## AlLa3 (space group P63/mmc, No. 194)
r2SCAN results
volumetric mass density: 5.93 g/cc
signed distance to the hull of all other phases (positive above): 42 meV/atom
atomization energy per atom: 4.06 eV/atom
density of states at the Fermi level: 1.20 per eV per atom
experiment: AlLa3 (hexagonal, P63/mmc): density 5.971 g/cm³ (X-ray density)

## BeBiCl5 (space group P21/c, No. 14)
r2SCAN+rVV10 results
total magnetic moment per atom: 0.0 μ_B/atom

## Ca2UF7 (space group Immm)
r2SCAN results
volumetric mass density: 5.63 g/cc
signed distance to the hull of all other phases (positive above): 101 meV/atom
atomization energy per atom: 5.63 eV/atom

## WVZr (space group Cmcm, No. 63)
PBE results
total magnetic moment per atom: 0.0 μ_B/atom